{"formula": "Cl-covered cubic TaN(100) at a coverage of 10.4 Cl atoms/nm², starting from the clean surface", "case": "reaction HCl(g) → Cl(surface) + 1/2 H2(g), simulation cell with a 0.77 nm² cross-section parallel to the surface", "xc": "r2SCAN+rVV10", "remark": "not checked against measurements; a rebuilt layer, which a real surface needn't reach; r2SCAN+rVV10's magnetism here may be an artefact; the slab may be too thin; the starting surface has a lower form", "cumulative average reaction energy up to this coverage, starting from zero [eV]": -1.66}
{"formula": "initially clean GaN(10-10) after adsorption of 6.1 F atoms per nm²", "case": "reaction HF(g) → F(surface) + 1/2 H2(g), simulation cell with a 0.99 nm² cross-section parallel to the surface", "xc": "rev-vdW-DF2//r2SCAN+rVV10", "remark": "not checked against measurements; a rebuilt layer, which a real surface needn't reach", "cumulative average reaction energy up to this coverage, starting from zero [eV]": -0.42}
{"formula": "initially bare NiSi(010), in the setting Pnma, whose b is the shortest axis, after adsorbing 7.1 I per nm²", "case": "reaction I(g) → I(surface), 1.13 nm² cell", "xc": "RPBE//r2SCAN+rVV10", "remark": "not checked against measurements; a rebuilt layer, which a real surface needn't reach; the starting surface has a lower form", "cumulative average reaction energy up to this coverage, starting from zero [eV]": -1.87}
{"formula": "rearranged OH-terminated amorphous Al₂O₃ with 0.9 OH/nm² replaced by Cl", "case": "reaction OH(surface) + 1/2 Cl2(g) → Cl(surface) + 1/2 O2(g) + 1/2 H2(g), simulation cell with a 1.11 nm² cross-section parallel to the surface", "xc": "HSE06//r2SCAN+rVV10", "remark": "not checked against measurements; one patch of a glass that a learned potential made", "cumulative average reaction energy up to this coverage, starting from zero [eV]": 1.25}
{"formula": "O-covered Al(100) at a coverage of 12.6 O atoms/nm², starting from the clean surface", "case": "reaction 1/2 O2(g) → O(surface), simulation cell with a 1.27 nm² cross-section parallel to the surface", "xc": "r2SCAN+rVV10", "remark": "this method missed its lab check; a rebuilt layer, which a real surface needn't reach", "cumulative average reaction energy up to this coverage, starting from zero [eV]": -5.07, "average reaction energy from 9.4 per nm² to this coverage [eV]": -5.48}
{"formula": "fluorinated (010) face of β-phase Ga₂O₃ in a rearranged configuration with both terminal and bridging F atoms, after adsorbing 2.9 molecules of HF per square nanometer", "case": "reaction HF(g) → HF(surface, split or whole), simulation cell with a 1.37 nm² cross-section parallel to the surface", "xc": "rev-vdW-DF2//r2SCAN+rVV10", "remark": "not checked against measurements; a rebuilt layer, which a real surface needn't reach", "cumulative average reaction energy up to this coverage, starting from zero [eV]": -0.96, "average reaction energy from 1.5 per nm² to this coverage [eV]": -1.06}
{"formula": "H-covered Cu(110) at a coverage of 1.4 H atoms/nm², starting from the clean surface", "case": "reaction 1/2 H2(g) → H(surface), simulation cell with a 0.72 nm² cross-section parallel to the surface", "xc": "rev-vdW-DF2//r2SCAN+rVV10", "remark": "r2SCAN+rVV10 missed its lab check", "cumulative average reaction energy up to this coverage, starting from zero [eV]": -0.13}
{"formula": "Ir(111), with a quarter layer of O in fcc hollows (2×2), after adsorbing 15.7 Cl per nm²", "case": "reaction HCl(g) → Cl(surface) + 1/2 H2(g), simulation cell with a 1.02 nm² cross-section parallel to the surface", "xc": "r2SCAN+rVV10", "remark": "this method missed its lab check; a rebuilt layer, which a real surface needn't reach", "cumulative average reaction energy up to this coverage, starting from zero [eV]": 0.00}
{"formula": "rearranged form of amorphous Ta2O5 with OH, after adsorbing 1.6 HF per nm²", "case": "reaction HF(g) → HF(surface, split or whole), 1.27 nm² cell", "xc": "RPBE//r2SCAN+rVV10", "remark": "not checked against measurements; one patch of a glass that a learned potential made", "cumulative average reaction energy up to this coverage, starting from zero [eV]": -1.02, "average reaction energy from 0.8 per nm² to this coverage [eV]": -1.26}
{"formula": "otherwise clean (10-10) surface of wurtzite ZnO at an adsorbed hydrogen coverage of 8.9 atoms nm⁻²", "case": "reaction 1/2 H2(g) → H(surface), simulation cell with a 1.34 nm² cross-section parallel to the surface", "xc": "RPBE//r2SCAN+rVV10", "remark": "not checked against measurements", "cumulative average reaction energy up to this coverage, starting from zero [eV]": -0.21, "average reaction energy from 6.0 per nm² to this coverage [eV]": -0.30}
{"formula": "Si(111), with one H on each top Si atom, after adsorbing 2.6 HF per nm²", "case": "reaction HF(g) → HF(surface, split or whole), 1.15 nm² cell", "xc": "RPBE//r2SCAN+rVV10", "remark": "r2SCAN+rVV10 missed its lab check on metals; a rebuilt layer, which a real surface needn't reach", "cumulative average reaction energy up to this coverage, starting from zero [eV]": -0.76, "average reaction energy from 1.7 per nm² to this coverage [eV]": -1.22}
{"formula": "Si0.5Ge0.5(100)-(2×1), with one H on each dimer atom, after replacing 6.5 H per nm² by F", "case": "reaction H(surface) + HF(g) → F(surface) + H2(g), 1.23 nm² cell", "xc": "RPBE//r2SCAN+rVV10", "remark": "r2SCAN+rVV10 missed its lab check on metals; a rebuilt layer, which a real surface needn't reach; one random arrangement of the alloy", "cumulative average reaction energy up to this coverage, starting from zero [eV]": -0.68, "average reaction energy from 4.9 per nm² to this coverage [eV]": -0.39}
{"formula": "monoclinic HfO₂(-111) bearing 2.3 terminal and 2.3 bridging OH groups per nm², after uptake of 3.1 HCl per nm²", "case": "reaction HCl(g) → HCl(surface, split or whole), simulation cell with a 1.31 nm² cross-section parallel to the surface", "xc": "r2SCAN+rVV10", "remark": "not checked against measurements; a rebuilt layer, which a real surface needn't reach", "cumulative average reaction energy up to this coverage, starting from zero [eV]": -1.79, "average reaction energy from 1.5 per nm² to this coverage [eV]": -1.67}
{"formula": "initially clean RuAl(110) after adsorption of 8.0 H atoms per nm²", "case": "reaction 1/2 H2(g) → H(surface), simulation cell with a 1.00 nm² cross-section parallel to the surface", "xc": "r2SCAN+rVV10", "remark": "this method missed its lab check; r2SCAN+rVV10's magnetism here may be an artefact", "cumulative average reaction energy up to this coverage, starting from zero [eV]": -0.84, "average reaction energy from 4.0 per nm² to this coverage [eV]": -0.87}
{"formula": "initially bare Mo(100), after adsorbing 10.1 S per nm²", "case": "reaction 1/2 S2(g) → S(surface), 0.79 nm² cell", "xc": "r2SCAN+rVV10", "remark": "this method missed its lab check; r2SCAN+rVV10's magnetism here may be an artefact", "cumulative average reaction energy up to this coverage, starting from zero [eV]": -3.74, "average reaction energy from 7.6 per nm² to this coverage [eV]": -3.23}
{"formula": "initially bare Ru(0001), after adsorbing 1.3 O per nm²", "case": "reaction O(g) → O(surface), 0.76 nm² cell", "xc": "rev-vdW-DF2//r2SCAN+rVV10", "remark": "r2SCAN+rVV10 missed its lab check", "cumulative average reaction energy up to this coverage, starting from zero [eV]": -6.20}
{"formula": "restructured amorphous SiO₂ surface bearing OH groups following uptake of 0.7 HF per nm²", "case": "reaction HF(g) → HF(surface, split or whole), simulation cell with a 1.45 nm² cross-section parallel to the surface", "xc": "RPBE//r2SCAN+rVV10", "remark": "not checked against measurements; a rebuilt layer, which a real surface needn't reach; one patch of a glass that a learned potential made", "cumulative average reaction energy up to this coverage, starting from zero [eV]": -0.87}
{"formula": "initially bare CoSi2(111), ending in a Si-Co-Si trilayer, after adsorbing 16.4 F per nm²", "case": "reaction F(g) → F(surface), simulation cell with a 1.10 nm² cross-section parallel to the surface", "xc": "r2SCAN+rVV10", "remark": "not checked against measurements; a rebuilt layer, which a real surface needn't reach; r2SCAN+rVV10's magnetism here may be an artefact", "cumulative average reaction energy up to this coverage, starting from zero [eV]": -5.06}
{"formula": "4H-SiC(0001), with one H on each top Si atom, after adsorbing 3.1 HCl per nm²", "case": "reaction HCl(g) → HCl(surface, split or whole), 0.98 nm² cell", "xc": "rev-vdW-DF2//r2SCAN+rVV10", "remark": "r2SCAN+rVV10 missed its lab check on metals; a rebuilt layer, which a real surface needn't reach; on the hexagonally stacked one of this polytype's two terraces", "cumulative average reaction energy up to this coverage, starting from zero [eV]": -0.47, "average reaction energy from 2.0 per nm² to this coverage [eV]": -0.38}
{"formula": "TiN(111), with a full layer of O in the places of the next N, after adsorbing 3.2 Cl per nm²", "case": "reaction Cl(g) → Cl(surface), 0.93 nm² cell", "xc": "RPBE//r2SCAN+rVV10", "remark": "not checked against measurements; a rebuilt layer, which a real surface needn't reach", "cumulative average reaction energy up to this coverage, starting from zero [eV]": -3.36}
{"formula": "initially bare β-Si3N4(10-10), after replacing 2.3 N per nm² by 3 Cl each", "case": "reaction N(surface) + 3 HCl(g) → 3 Cl(surface) + NH3(g), 1.32 nm² cell", "xc": "RPBE//r2SCAN+rVV10", "remark": "not checked against measurements; a rebuilt layer, which a real surface needn't reach", "cumulative average reaction energy up to this coverage, starting from zero [eV]": -3.77, "average reaction energy from 1.5 per nm² to this coverage [eV]": -2.01}
{"formula": "hydroxylated m-ZrO₂(-111) (4.5 bridging OH/nm²) after adsorption of 4.5 HCl/nm²", "case": "reaction HCl(g) → HCl(surface, split or whole), simulation cell with a 1.33 nm² cross-section parallel to the surface", "xc": "rev-vdW-DF2//r2SCAN+rVV10", "remark": "not checked against measurements; a rebuilt layer, which a real surface needn't reach", "cumulative average reaction energy up to this coverage, starting from zero [eV]": -1.41, "average reaction energy from 3.0 per nm² to this coverage [eV]": -1.13}
{"formula": "previously adsorbate-free (110) face of rutile-structure TiO₂ in which 2 chlorine atoms take the place of each of 5.2 oxygen atoms per nm²", "case": "reaction O(surface) + 2 HCl(g) → 2 Cl(surface) + H2O(g), simulation cell with a 1.15 nm² cross-section parallel to the surface", "xc": "rev-vdW-DF2//r2SCAN+rVV10", "remark": "not checked against measurements; a rebuilt layer, which a real surface needn't reach; sensitive to the slab's thickness", "cumulative average reaction energy up to this coverage, starting from zero [eV]": -0.56, "average reaction energy from 3.5 per nm² to this coverage [eV]": -0.04}
{"formula": "initially bare Pt(111), after adsorbing 11.2 I per nm²", "case": "reaction 1/2 I2(g) → I(surface), 0.80 nm² cell", "xc": "r2SCAN+rVV10", "remark": "this method missed its lab check; a rebuilt layer, which a real surface needn't reach; r2SCAN+rVV10's magnetism here may be an artefact", "cumulative average reaction energy up to this coverage, starting from zero [eV]": -1.09, "average reaction energy from 7.5 per nm² to this coverage [eV]": -0.42}